- MgNi2P2 [I4/mmm], Co substituting for Ni, 1 in 10: r²SCAN density of states within about 0.4 eV of the Fermi energy 0.444 states/eV per atom
- orthorhombic intermetallic AuAg2InSn [Fmm2]: GGA-PBEsol density of states within about 0.4 eV of the Fermi energy 0.364 states/eV per atom
- IrO2 [Pa-3], P substituting for O, 1 in 16: r²SCAN density of states within about 0.4 eV of the Fermi energy 0.580 states/eV per atom
- tetragonal hafnium vanadium tungsten nitride HfV2WN2 [P4mm], point defect P_N (next to 4 Hf, 1 V and 1 W), 25% P doping: r²SCAN density of states within about 0.4 eV of the Fermi energy 0.592 states/eV per atom
- La2IrRh2Hg [C2/m]: OFR2 density of states within about 0.4 eV of the Fermi energy 0.677 states/eV per atom
- YNiCuZn [R3m]: r²SCAN density of states within about 0.4 eV of the Fermi energy 0.542 states/eV per atom
- CrTi2NbN4 [R3m]: r²SCAN density of states within about 0.4 eV of the Fermi energy 0.388 states/eV per atom, spin polarization around the Fermi energy 2.06 %, maximum spin magnetic moment on a single atom 2.431 μB
- monoclinic intermetallic La2NiAg [P2_1/m], point defect La_i[0], 32 atoms per supercell: HSE density of states within about 0.4 eV of the Fermi energy 0.695 states/eV per atom
- monoclinic silver cadmium bismuth oxide Ag3Cd2BiO6 [C2/m], point defect S_O (site 2 of 2), 1 out of 18: GGA-PBEsol (remark: doubtful: the average over energy may be far from the value at the Fermi level itself, and can even change the other way) density of states within about 0.4 eV of the Fermi energy 0.260 states/eV per atom
- monoclinic TaHf7C6N2 [Cm], point defect V_Hf[0] (site 7 of 7), 48 atoms per supercell: WC density of states within about 0.4 eV of the Fermi energy 0.186 states/eV per atom
- orthorhombic strontium gallium antimonide SrGaSb [Pnma]: GGA-PBEsol density of states within about 0.4 eV of the Fermi energy 0.168 states/eV per atom, isotropic shear modulus μ (Hill approximation) 18.08 GPa, VRH-averaged elastic modulus E 46.52 GPa, ν_H 0.287, longitudinal acoustic velocity (polycrystalline average) 3.406 km/s, transverse elastic wave velocity in the polycrystal 1.862 km/s
- rhombohedral intermetallic BaRh2Zn [R3m], point defect H_i[0], 32 atoms per supercell: BEEF-vdW density of states within about 0.4 eV of the Fermi energy 0.801 states/eV per atom
- hexagonal Ir6YGe3Si [P-6m2], point defect V_Ir[0] (12-fold site), 33 atoms per supercell: HISS density of states within about 0.4 eV of the Fermi energy 0.233 states/eV per atom
- monoclinic intermetallic LaNb2Ni9 [C2/m], point defect V_Ni[0] (10-fold site), 36 atoms per supercell: r²SCAN density of states within about 0.4 eV of the Fermi energy 1.071 states/eV per atom
- B20 NiSi [P2_13], point defect Ru_Si, 1 out of 16: mBEEF density of states within about 0.4 eV of the Fermi energy 0.351 states/eV per atom
- Nb2TiSiC4 [P3m1], V substituting for Nb (site 2 of 2), 1 in 8: HSE density of states within about 0.4 eV of the Fermi energy 0.245 states/eV per atom
- tetragonal RhCoYB2C [I-4m2]: GGA-PBEsol (remark: doubtful: the average over energy may be far from the value at the Fermi level itself, and can even change the other way) density of states within about 0.4 eV of the Fermi energy 0.642 states/eV per atom
- AuSbTe2 [Cmmm], neutral Au interstitial, 32-atom cell: MVS density of states within about 0.4 eV of the Fermi energy 0.372 states/eV per atom
- TaMo2CrN2 [P4mm]: GGA-PBEsol density of states within about 0.4 eV of the Fermi energy 0.479 states/eV per atom, spin polarization around the Fermi energy 21.85 %, maximum spin magnetic moment on a single atom 1.799 μB
- tetragonal intermetallic Mg2TiGa [P4/mmm]: rMS-RPBEl density of states within about 0.4 eV of the Fermi energy 0.547 states/eV per atom
- Hf3Ti2Sb3 [P63/mcm], neutral Hf-on-Ti antisite, 32-atom cell: r²SCAN density of states within about 0.4 eV of the Fermi energy 0.768 states/eV per atom
- monoclinic intermetallic CaCu12 [C2/m]: r2SCAN+D3(BJ)-ATM density of states within about 0.4 eV of the Fermi energy 0.300 states/eV per atom
- tetragonal magnesium chromium nickel oxide Mg6CrNiO8 [P4/mmm], point defect V_O[0] (next to 1 Cr, 4 Mg and 1 Ni), 32 atoms per supercell: HSE density of states within about 0.4 eV of the Fermi energy 0.007 states/eV per atom, total spin moment per cell 10 μB, maximum spin magnetic moment on a single atom 3.195 μB
- orthorhombic tantalum vanadium silicide TaVSi [Pnma]: r2SCAN+SOC density of states within about 0.4 eV of the Fermi energy 0.393 states/eV per atom